DFT results

Ba$_2$Au$_6$SiBi [R$\bar{3}$m]; r2SCAN; mean Bader basin volume (Ba): 28.5 Å³; mean Bader basin volume (Au): 25.9 Å³; mean Bader basin volume (Si): 10.8 Å³; mean Bader basin volume (Bi): 31.9 Å³
La$_3$Y$_7$ [C2/m]; r2SCAN; mean Bader basin volume (La): 37.3 Å³; mean Bader basin volume (Y): 33.4 Å³
Mg$_{30}$ZnVO$_{32}$ [P4/mmm]; r2SCAN+U; mean Bader basin volume (Mg): 4.5 Å³; mean Bader basin volume (Zn): 8.5 Å³; mean Bader basin volume (V): 9.4 Å³; mean Bader basin volume (O): 13.9 Å³
NaAcI$_4$ [C2/m]; r2SCAN+rVV10; mean Bader basin volume (Na): 10.4 Å³; mean Bader basin volume (Ac): 26.9 Å³; mean Bader basin volume (I): 56.1 Å³
Fe3NiP2 [Pmc21]; r2SCAN; mean Bader basin volume (Fe): 9.7 Å³; mean Bader basin volume (Ni): 10.3 Å³; mean Bader basin volume (P): 13.1 Å³
La$_2$MnIr$_4$P$_3$ [P$\bar{4}$m2]; r2SCAN; mean Bader basin volume (La): 19.0 Å³; mean Bader basin volume (Mn): 10.9 Å³; mean Bader basin volume (Ir): 19.6 Å³; mean Bader basin volume (P): 14.8 Å³
IrPdBi$_6$ [R$\bar{3}$]; r2SCAN+rVV10; mean Bader basin volume (Ir): 23.4 Å³; mean Bader basin volume (Pd): 21.7 Å³; mean Bader basin volume (Bi): 29.0 Å³
NaBaPaO$_4$ [Imma]; r2SCAN; mean Bader basin volume (Na): 8.9 Å³; mean Bader basin volume (Ba): 29.4 Å³; mean Bader basin volume (Pa): 16.7 Å³; mean Bader basin volume (O): 18.4 Å³
CaZn$_6$Ga$_2$ [P4/mmm]; r2SCAN; mean Bader basin volume (Ca): 14.2 Å³; mean Bader basin volume (Zn): 15.7 Å³; mean Bader basin volume (Ga): 21.0 Å³
Cs$_2$Sr$_2$NpO$_6$ [C2/m]; r2SCAN+U; mean Bader basin volume (Cs): 34.4 Å³; mean Bader basin volume (Sr): 17.7 Å³; mean Bader basin volume (Np): 14.3 Å³; mean Bader basin volume (O): 17.5 Å³
C22H28N4O6 [P-1]; r2SCAN+rVV10; mean Bader basin volume (C): 8.4 Å³; mean Bader basin volume (H): 5.5 Å³; mean Bader basin volume (O): 17.8 Å³; mean Bader basin volume (N): 14.0 Å³
Co$_2$P$_3$O$_{10}$ [P2$_1$/m]; r2SCAN+U; mean Bader basin volume (Co): 8.4 Å³; mean Bader basin volume (P): 2.8 Å³; mean Bader basin volume (O): 14.4 Å³
Cs$_3$Nb$_5$O$_{14}$ [P31m]; r2SCAN; mean Bader basin volume (Cs): 35.6 Å³; mean Bader basin volume (Nb): 11.3 Å³; mean Bader basin volume (O): 18.3 Å³
K$_2$Pt(NO$_2$)$_3$Cl$_3$ [P2$_1$/m]; r2SCAN; mean Bader basin volume (K): 20.5 Å³; mean Bader basin volume (Pt): 14.5 Å³; mean Bader basin volume (N): 7.6 Å³; mean Bader basin volume (Cl): 31.9 Å³; mean Bader basin volume (O): 15.5 Å³
Lu$_2$Si$_2$O$_7$ [C2/m]; r2SCAN; mean Bader basin volume (Lu): 12.4 Å³; mean Bader basin volume (Si): 2.7 Å³; mean Bader basin volume (O): 15.4 Å³
Rb$_2$CdNiCl$_6$ [R$\bar{3}$m]; r2SCAN+U+rVV10; mean Bader basin volume (Rb): 28.1 Å³; mean Bader basin volume (Cd): 15.0 Å³; mean Bader basin volume (Ni): 10.1 Å³; mean Bader basin volume (Cl): 29.3 Å³
SrFe$_2$F$_6$ [C2/m]; r2SCAN+U; mean Bader basin volume (Sr): 17.3 Å³; mean Bader basin volume (Fe): 10.1 Å³; mean Bader basin volume (F): 16.0 Å³
CaRh3ZnGa [P-6m2]; r2SCAN; mean Bader basin volume (Ca): 13.8 Å³; mean Bader basin volume (Rh): 20.4 Å³; mean Bader basin volume (Zn): 12.9 Å³; mean Bader basin volume (Ga): 13.6 Å³
Ba$_4$PtAu [P4/mmm]; r2SCAN; mean Bader basin volume (Ba): 34.2 Å³; mean Bader basin volume (Pt): 48.2 Å³; mean Bader basin volume (Au): 51.0 Å³
Y$_3$Rh$_4$In$_4$ [Immm]; r2SCAN; mean Bader basin volume (Y): 16.1 Å³; mean Bader basin volume (Rh): 24.8 Å³; mean Bader basin volume (In): 21.0 Å³
Fe$_{15}$Pd [Pm$\bar{3}$m]; r2SCAN; mean Bader basin volume (Fe): 11.7 Å³; mean Bader basin volume (Pd): 16.3 Å³
C$_7$H$_9$NO$_3$ [P2$_1$2$_1$2$_1$]; r2SCAN+rVV10; mean Bader basin volume (C): 8.4 Å³; mean Bader basin volume (H): 6.1 Å³; mean Bader basin volume (O): 16.2 Å³; mean Bader basin volume (N): 6.8 Å³
KSmP2S6 [P21]; r2SCAN; mean Bader basin volume (K): 21.7 Å³; mean Bader basin volume (Sm): 17.9 Å³; mean Bader basin volume (P): 10.8 Å³; mean Bader basin volume (S): 30.5 Å³
SiO$_2$ [I$\bar{4}$3m]; r2SCAN; mean Bader basin volume (Si): 2.7 Å³; mean Bader basin volume (O): 18.5 Å³
Ni$_4$GaSi [Pmc2$_1$]; r2SCAN; mean Bader basin volume (Ni): 11.1 Å³; mean Bader basin volume (Ga): 11.0 Å³; mean Bader basin volume (Si): 10.5 Å³
Cu$_3$Cr$_8$SnS$_{16}$ [R3m]; r2SCAN; mean Bader basin volume (Cu): 13.9 Å³; mean Bader basin volume (Cr): 9.6 Å³; mean Bader basin volume (Sn): 18.4 Å³; mean Bader basin volume (S): 22.5 Å³
Ta2O5 [Pmmn]; r2SCAN; mean Bader basin volume (Ta): 9.3 Å³; mean Bader basin volume (O): 15.1 Å³
Ca$_3$Zn$_3$Al$_2$ [Pnma]; r2SCAN; mean Bader basin volume (Ca): 15.9 Å³; mean Bader basin volume (Zn): 32.0 Å³; mean Bader basin volume (Al): 21.3 Å³
Ba$_5$AlAt$_5$ [C2/m]; r2SCAN+rVV10; mean Bader basin volume (Ba): 32.9 Å³; mean Bader basin volume (Al): 64.0 Å³; mean Bader basin volume (At): 62.7 Å³
CaCo$_6$Sb$_4$ [P$\bar{6}$m2]; r2SCAN; mean Bader basin volume (Ca): 13.0 Å³; mean Bader basin volume (Co): 13.3 Å³; mean Bader basin volume (Sb): 21.9 Å³
Ba$_3$Pd$_{20}$O$_{40}$ [Cm]; r2SCAN; mean Bader basin volume (Ba): 25.4 Å³; mean Bader basin volume (Pd): 11.3 Å³; mean Bader basin volume (O): 11.7 Å³
TiNb$_2$C$_3$ [C2/m]; r2SCAN; mean Bader basin volume (Ti): 8.0 Å³; mean Bader basin volume (Nb): 10.7 Å³; mean Bader basin volume (C): 12.0 Å³